Calculated properties

According to HISS, an interstitial O2 molecule in amorphous InGaZnO4 of low density (5.53 g/cm³) (at a site beside a void where it rests at charge 0 as a triplet O2 molecule, with O bonded to no metal, and O bonded to no metal) (remark: a learned potential made the glass; not checked against measurements, and a related check on crystals missed; one site in one model) has a (0/2-) transition level below the conduction band of 0.36 eV, a (0/1-) acceptor level below the conduction band of 0.54 eV and a (1-/2-) double acceptor level below the conduction band of 0.18 eV. According to DFT-r2SCAN, interstitial O in amorphous In-Ga-Zn oxide (In:Ga:Zn = 1:2:1) (at a site where it rests at charge 0 as a peroxide ion, with O bonded to Zn at 2.00 Å, Zn at 2.03 Å, Zn at 2.14 Å, and O bonded to Ga at 2.03 Å) (remark: a learned potential made the glass; not checked against measurements, and a related check on crystals missed; a single hole may be bound too weakly; one site in one model) has a (0/1-) acceptor level below the conduction band of 0.32 eV, a (1-/2-) double acceptor level below the conduction band of 1.34 eV, a (0/1-) acceptor level above the valence band of 1.35 eV and a (1-/2-) double acceptor level above the valence band of 0.33 eV. At the DFT-HSE06 level, interstitial O in non-crystalline In-Zn oxide of metal ratio In:Zn = 1:3 (at a site where it rests at charge 0 as a peroxide ion, with O bonded to Zn at 1.94 Å, Zn at 2.09 Å, In at 2.42 Å, and O bonded to Zn at 2.01 Å, In at 2.16 Å, Zn at 2.50 Å) (remark: a learned potential made the glass; not checked against measurements, and a related check on crystals missed; the RPA puts such levels lower in energy; one site in one model) shows a (0/2-) transition level below the conduction band of 0.35 eV. According to DD-PBE0, O at an interstitial site in amorphous In-Ga-Zn oxide (In:Ga:Zn = 3:1:2 at. ratio) (site forming a peroxide in charge state 0, one O bonded to Ga (1.86 Å) and In (2.27 Å), the other to Zn (2.02 Å) and In (2.32 Å)) (remark: a learned potential made the glass; not checked against measurements, and a related check on crystals missed; one site in one model) has a (0/2-) transition level below the conduction band of 0.83 eV and a (0/2-) transition level above the valence band of 2.27 eV.